Computed values

Task: estimate the MS-PBEl result for the Te$_\text{Ge}$ defect in orthorhombic CuGeO$_{3}$ (1 in every 6 substituted) (remark: not the ground state; doubtful: it includes the strain energy of another functional's geometry).
Answer: substitution energy 2.15 eV